DFT results

formula  space group  system  method  remark  magnetization M [μ_B/atom]  observed
Co3Fe5Pt2  P4/mmm  -2% biaxial strain in the (001) plane  PBEsol  -  1.93  -
NiSnZr  F-43m  on the lattice of ZrPtSn  PBEsol  -  0.00  -
CeS6Sr2W  P4/mmm  at 8 GPa  LDA (VWN)  doubtful  0.00  -
CNa2SV  P-6m2  -  PBEsol  -  0.25  -
Mn4Ni3Pd  Im-3m  on the lattice of Mn4Zn3Pd  LDA  -  0.00  -
Br2Ni  P-3m1  -  LDA  -  0.66  -
Co7Ga4Lu4Ni3  R-3m  -  PBE  -  0.29  -
CoCuNi2  R3m  +2.4% uniaxial strain along [11-20]  PBEsol  -  0.70  -
AsClMn2  P4mm  +1.5% shear strain between [110] and [001]  rev-vdW-DF2  -  0.00  -
ClCrP  -  two-dimensional (2D) nanosheet, +1% uniaxial strain in its plane, at right angles to a shortest lattice vector  WC  -  0.67  -
FeGe2LaPt  I-4m2  -  PBEsol  -  0.48  -
AuCr4InTe8  F-43m  -  r²SCAN  -  0.85  -
AgZnVO4  P4122  -  r²SCAN  -  0.00  -
InNPr3  Pm-3m  +1.6% biaxial strain in the (001) plane, other dimensions held  PBEsol  -  1.38  -
CoPd  P-6m2  -  revTPSS  -  1.11  CoPd (Fm-3m): saturation moment per atom 1.16 μB (extrapolated to 0 K and infinite field, magnetic induction)
Hf2TiVN4  P2/m  -2.4% biaxial strain in the (001) plane, other dimensions held  PBE  -  0.00  -
Fe5CrO8  P2/m  -  PBE+U  -  0.71  -
BCo2NiTa3  Fd-3m  -  PBE  -  0.00  -
Al2CoPt  P4/mmm  on the lattice of CoNiAl2  LDA  -  0.10  -
Cl6CoCr  -  two-dimensional (2D) nanosheet, on the lattice of TiCrCl6  PBEsol  -  0.38  -
low-temperature 4H-MnO3Sr  -  -  PBE+U  -  0.00  -
Co3Fe  Pmm2  +0.5% biaxial strain in the (001) plane  TPSS  -  1.81  -
Co6Ge5SiTi  P6mm  -  PBEsol  -  0.02  -
Gd2Ni4Si5  Cmcm  -  PBE+U  -  1.33  -